First-principles data

Crystal; Symmetry; Theory; ΔHf [eV atom⁻¹]
SrMn2O4; P2/c; r²SCAN+U+rVV10; -2.38